ThIrAlH2 (P63/mmc) by r2SCAN => average volume per atom 13.8 Å3/atom
(3 1 0) Mn3GeC surface (Pm-3m) by r2SCAN => WF 4.21 eV
BaTaO3 (Pm-3m) by r2SCAN+rVV10 => E_f -3.22 eV per atom
PbSiC2 (I-42d) by r2SCAN => ρ 7.84 g/cc, energy relative to competing phases 759 meV per atom, cohesive energy 5.07 eV per atom